Simulation summary

formula  symmetry  functional  remark  result
B20 AlPt  P2_13, No. 198  HISS  without LO-TO splitting  highest Γ-point phonon frequency 356 cm^-1
HfSn2GeO8  Cmm2  DFT-LDA  -  computed minimum direct band gap 2.058 eV